First-principles data

Compound & Symmetry & Theory & Calculated Eg [eV] \\
\hline
BeCu₂GeSe₄ & I-42m & HSE & 0.73 \\